DFT results

We ran DFT-r2SCAN on the 99Ru Mössbauer spectrum of La6Ru2Ga (C2/m) and found that its Ru IS vs. Ru metal is -0.03 mm/s, its signed quadrupole coupling constant (QCC) of Ru is 1.19 mm/s, its ruthenium electric field gradient (Vzz) is 15.3 ×10²¹ V/m² and its asymmetry parameter η of the Ru EFG tensor is 0.20.
We ran DFT-r2SCAN on ruthenium-99 Mössbauer spectra of CrRuIr4 (C2/m, no. 12) and found that its Ru IS vs. Ru metal is -0.12 mm/s, its signed quadrupole coupling constant (QCC) of Ru is -0.23 mm/s, its ruthenium electric field gradient (Vzz) is -3.02 ×10²¹ V/m² and its asymmetry parameter η of the Ru EFG tensor is 0.28.
We ran DFT-r2SCAN on ruthenium-99 Mössbauer spectra of MgRuIr6 (P4/mmm, no. 123) and found that its Ru IS vs. Ru metal is -0.16 mm/s, its signed quadrupole coupling constant (QCC) of Ru is -0.05 mm/s, its ruthenium electric field gradient (Vzz) is -0.67 ×10²¹ V/m² and its asymmetry parameter η of the Ru EFG tensor is 0.00.
We ran DFT-r2SCAN on ruthenium-99 Mössbauer spectra of Ru2ZnB (Cmcm, no. 63) and found that its Ru IS vs. Ru metal is -0.31 mm/s, its signed quadrupole coupling constant (QCC) of Ru is -0.71 mm/s, its ruthenium electric field gradient (Vzz) is -9.14 ×10²¹ V/m² and its asymmetry parameter η of the Ru EFG tensor is 0.03.